With HSE06, we obtain for NiPt4 (110) [I4/m, #87] (slab thickness = 8.6 Å) a density of states N(E) averaged over approximately EF ± 0.2 eV of 0.412 states/eV per atom, a near-EF spin polarization of -24.30 % and a highest spin moment of any atom of 1.506 μ_B.

Calculations on AuSrP (11-20) [P-6m2, #187] (slab thickness = 10.6 Å) with r2SCAN yield a density of states N(E) averaged over approximately EF ± 0.2 eV of 0.081 states/eV per atom.

Calculations on NiCo2Fe3 (11-20) [P3m1, #156] (slab thickness = 4.9 Å) with r2SCAN (remark: not the ground state) yield a density of states N(E) averaged over approximately EF ± 0.2 eV of 0.697 states/eV per atom, a near-EF spin polarization of -57.62 % and a highest spin moment of any atom of 3.245 μ_B.

Calculations on Fe7Mn (100) [I4/mmm, #139] (slab thickness = 5.9 Å) with r2SCAN yield a density of states N(E) averaged over approximately EF ± 0.2 eV of 0.842 states/eV per atom, a near-EF spin polarization of -58.96 % and a highest spin moment of any atom of 4.032 μ_B.

Calculations on the (100) surface of AuAl [Pnma] (15.5 Å film) with r2SCAN+SOC yield a density of states N(E) averaged over approximately EF ± 0.2 eV of 0.274 states/eV per atom.

Calculations on TiWO4 (110) [I4_1md, #109] (slab thickness = 4.7 Å) with HSE06 yield a density of states N(E) averaged over approximately EF ± 0.2 eV of 0.259 states/eV per atom.

With HSE06, we obtain for the (101) surface of Pt4GaSn [P4/mmm] (10.2 Å film) a density of states N(E) averaged over approximately EF ± 0.2 eV of 0.272 states/eV per atom.

Calculations on BiInS2 [C2/m, #12] with LDA yield a density of states N(E) averaged over approximately EF ± 0.2 eV of 0.152 states/eV per atom.

With vdW-DF3-opt2, we obtain for NiPdSr2As4 (110) [Amm2, #38] (slab thickness = 7.8 Å) a density of states N(E) averaged over approximately EF ± 0.2 eV of 0.509 states/eV per atom.

With PBEsol, we obtain for a (100) thin film of Pd2V (≈12-Å-thick layer) a density of states N(E) averaged over approximately EF ± 0.2 eV of 0.954 states/eV per atom.

With LDA, we obtain for GaPt2La [P6_3/mmc, #194] a density of states N(E) averaged over approximately EF ± 0.2 eV of 0.469 states/eV per atom.

Calculations on AlCu6 [R-3m, #166] with WC yield a density of states N(E) averaged over approximately EF ± 0.2 eV of 0.302 states/eV per atom.

Calculations on Ag2SrSbAs (100) [P4/nmm, #129] (slab thickness = 6.9 Å) with r2SCAN+SOC (remark: doubtful) yield a density of states N(E) averaged over approximately EF ± 0.2 eV of 0.481 states/eV per atom.

Calculations on Au4PdSc (010) [C2/m, #12] (slab thickness = 12.9 Å) with r2SCAN+D3(BJ)-ATM yield a density of states N(E) averaged over approximately EF ± 0.2 eV of 0.413 states/eV per atom.

Calculations on RhRu [P-3m1, #164] with r2SCAN yield a density of states N(E) averaged over approximately EF ± 0.2 eV of 0.995 states/eV per atom and an average vF of 4.656 10⁵ m/s.

With PBEsol, we obtain for the (11-20) surface of Zr2Zn2GaAl [P-6m2] (8.5 Å film) a density of states N(E) averaged over approximately EF ± 0.2 eV of 0.627 states/eV per atom.

With PBEsol, we obtain for Al2Pt4LaMg (11-20) [R-3m, #166] (slab thickness = 10.7 Å) a density of states N(E) averaged over approximately EF ± 0.2 eV of 0.417 states/eV per atom.

With BEEF-vdW, we obtain for AlRuMo (110) [I4mm, #107] (slab thickness = 8.3 Å) a density of states N(E) averaged over approximately EF ± 0.2 eV of 0.606 states/eV per atom.

With r2SCAN, we obtain for cobalt (111) [Fm-3m, #225] (slab thickness = 10.0 Å) a density of states N(E) averaged over approximately EF ± 0.2 eV of 0.703 states/eV per atom, a near-EF spin polarization of -61.61 %, a highest spin moment of any atom of 2.019 μ_B and an orbital contribution to the magnetic moment of the most magnetic element of 0.074 μ_B.

With r2SCAN+SOC, we obtain for Zn3Zr2 (001) [Cmcm, #63] (slab thickness = 4.2 Å) a density of states N(E) averaged over approximately EF ± 0.2 eV of 1.015 states/eV per atom.

With r2SCAN+SOC, we obtain for SnCuSb2 (110) [I-42d, #122] (slab thickness = 4.3 Å) (remark: doubtful) a density of states N(E) averaged over approximately EF ± 0.2 eV of 0.594 states/eV per atom.

Calculations on ZnCo2Sc3 (110) [P4/mmm, #123] (slab thickness = 8.7 Å) with mBEEF yield a density of states N(E) averaged over approximately EF ± 0.2 eV of 0.915 states/eV per atom.

Calculations on AgAu3Sr2 (010) [Cm, #8] (slab thickness = 9.4 Å) with HSE06 yield a density of states N(E) averaged over approximately EF ± 0.2 eV of 0.340 states/eV per atom.

With PBEsol, we obtain for In2Ba3Ge2 (100) [Immm, #71] (slab thickness = 6.7 Å) a density of states N(E) averaged over approximately EF ± 0.2 eV of 0.651 states/eV per atom.